At the r2SCAN+U level, monoclinic Mn4Li3O8 (space group C2/m) shows a formation enthalpy of -2.10 eV per atom.